DFT results

monoclinic HfO₂ (No. 14), silver interstitial (Agᵢ), N↑ − N↓ equivalent to 1 μB at q = +2 and 0 μB at q = +1
functional: DD-r2SCAN
remark: such values missed their lab check
vertical emission energy if radiative (electron capture at charge +2): 3.11 eV
vertical photoionization energy (electron release from charge +1): 6.10 eV